Calculated properties

* FrPbSb [C2/m]: optB86b-vdW (remark: doubtful: it includes the strain energy of another functional's geometry) ΔE_f -0.31 eV/atom
* Ca2TiRh4As3 [P-4m2], neutral Ca interstitial, 30-atom cell, from the pure elements: BEEF-vdW (remark: doubtful: it includes the strain energy of another functional's geometry) ΔE_f 3.49 eV